KNaO (P3m1) by HSE06 hybrid DFT (remark: doubtful: the cell and its end members may not have kept one structure) -> formation energy referenced to the P-3m1 phases of Na2O and K2O -6.457 meV/atom
K3NaO2 (P-3m1) by HSE06 hybrid DFT -> formation energy referenced to the P-3m1 phases of Na2O and K2O 8.943 meV/atom